{"formula": "InGa2Al2Sb5", "sg": "R3m", "case": "Ge substituting for Sb (next to 1 Al and 3 Ga), 1 in 20", "xc": "optB88-vdW", "remark": "doubtful: it includes the strain energy of another functional's geometry", "substitution energy [eV]": 0.6}
{"formula": "monoclinic Ba₃CdF₈", "sg": "Pm", "case": "K_Ba (site 1 of 3), 1 in 6", "xc": "PBEsol", "substitution energy [eV]": 6.1}
{"formula": "tetragonal IrPdGe", "sg": "P4/nmm", "case": "Si_Ge, 1 in 8", "xc": "PET-MAD-S 1.6 (machine-learned potential)", "substitution energy [eV]": -0.9}
{"formula": "trigonal Mo₄S₂Se₅Te", "sg": "P3m1", "case": "P_S (site 1 of 2), 1 in 6", "xc": "r²SCAN+D3(BJ)", "substitution energy [eV]": 1.6}
{"formula": "GeSiO4", "sg": "I41md", "case": "In substituting for Ge, 1 in 6", "xc": "MACE-MPA-0+D3(BJ) (machine-learned potential)", "substitution energy [eV]": 2.9}
{"formula": "SiC", "sg": "Pmm2", "case": "N substituting for C (next to 4 C), under +2.4% of biaxial strain in the (010) plane, 1 in 16", "xc": "TPSS", "remark": "doubtful: it includes the strain energy of another functional's geometry", "substitution energy [eV]": 1.8}
{"formula": "B2NP", "sg": "Cm", "case": "O substituting for N (site 2 of 3), 1 in 6", "xc": "PBE", "substitution energy [eV]": -0.4}
{"formula": "NbSiC2", "sg": "R3m", "case": "N substituting for C (next to 3 Nb and 1 Si), 1 in 14", "xc": "PET-OMat-S (machine-learned potential)", "substitution energy [eV]": -1.9}
{"formula": "shandite-type Ni₃Sn₂S₂", "case": "Cl_S, 1 in 8", "xc": "PBEsol", "substitution energy [eV]": 0.6}
{"formula": "ZnCd3O4", "sg": "P-43m", "case": "In substituting for Zn, 1 in 4", "xc": "PBE", "remark": "doubtful", "substitution energy [eV]": -0.5}
{"formula": "rhombohedral Ga₅P₂As₃", "sg": "R3m", "case": "Si_As (site 2 of 3), 1 in 12", "xc": "PBEsol", "substitution energy [eV]": 1.2}
{"formula": "rhombohedral In₂NP", "sg": "R3m", "case": "S_N, 1 in 7", "xc": "PET-MAD-S 1.6 (machine-learned potential)", "substitution energy [eV]": -2.1}
{"formula": "triclinic SiGe", "sg": "P1", "case": "C_Ge (site 4 of 4), 1 in 16", "xc": "vdW-DF-C09", "remark": "doubtful: it includes the strain energy of another functional's geometry", "substitution energy [eV]": 1.4}
{"formula": "orthorhombic TaNbCN", "sg": "Pmm2", "case": "W_Nb, 1 in 8", "xc": "PBE", "substitution energy [eV]": 0.7}
{"formula": "rhombohedral MgAl₂S₂Se₂", "sg": "R-3m", "case": "Cu_Mg, under -2.4% of biaxial strain in the (0001) plane (on the ordered crystal's own axes), 1 in 4", "xc": "SevenNet-0 (machine-learned potential)", "remark": "doubtful: it includes the strain energy of another functional's geometry", "substitution energy [eV]": 3.2}
{"formula": "trigonal Si₂CGe", "sg": "P3m1", "case": "N_C (site 3 of 4), 1 in 12", "xc": "r²SCAN", "substitution energy [eV]": -0.4}
{"formula": "trigonal TiSiC₂", "sg": "P3m1", "case": "In_Ti (site 2 of 3), 1 in 9", "xc": "PBE", "remark": "doubtful: it includes the strain energy of another functional's geometry", "substitution energy [eV]": 3.4}
{"formula": "trigonal Ti₂SSe₃", "sg": "P3m1", "case": "Te_Se (site 2 of 3), 1 in 12", "xc": "PBE+D3(BJ)", "substitution energy [eV]": 0.7}
{"formula": "orthorhombic Sc₂InAlN₄", "sg": "Pmm2", "case": "Sn_Al, 1 in 4", "xc": "PBEsol", "substitution energy [eV]": 3.4}
{"formula": "δ-molybdenum mononitride", "sg": "P6₃mc", "case": "Bi_Mo (site 2 of 2), 1 in 16", "xc": "r²SCAN+SOC", "remark": "doubtful: it includes the strain energy of another functional's geometry", "substitution energy [eV]": 7.0}
{"formula": "orthorhombic Ti₂WMoSi₄", "sg": "Pmm2", "case": "Hf_Ti (next to 6 Si, 2 Ti and 4 W), 1 in 8", "xc": "MS2", "remark": "doubtful: it includes the strain energy of another functional's geometry", "substitution energy [eV]": 0.4}
{"formula": "InP (indium(III) phosphide)", "case": "Pb_In, 1 in 27", "xc": "RPBE", "remark": "doubtful: it includes the strain energy of another functional's geometry", "substitution energy [eV]": 1.3}
{"formula": "rhombohedral ScInO₃", "sg": "R3c", "case": "Sn_In, 1 in 8", "xc": "PBEsol", "substitution energy [eV]": 1.1}
{"formula": "rhombohedral GaAlNP", "sg": "R3m", "case": "Ge_Al, 1 in 7", "xc": "PBE", "substitution energy [eV]": 1.3}